## a-InGaZnO<sub>4</sub>, O atom (bonded to 2 In and 1 Ga; 3.53 Å from the defect) at an O vacancy holding one H (charge +1; as H on metal; the missing O was bonded to 2 In and 1 Ga; nearest metals Ga at 1.9 Å, In at 2.1 Å, In at 2.7 Å, In at 3.5 Å and In at 3.6 Å)
HSE06 on r2SCAN geometries results
remark: such values missed their lab check; a learned potential made the glass
¹⁷O quadrupolar coupling constant C_Q: 5.67 MHz